Computed values

low-density a-InGaZnO<sub>4</sub> (ρ = 5.53 g/cm³), Ga atom (bonded to 4 O at 1.80 to 1.85 Å), melt-quench model no. 7, without defects by LAK on r2SCAN geometries (remark: such values missed their lab check; a learned potential made the glass) => ⁷¹Ga quadrupole coupling constant (C_Q) 15.0 MHz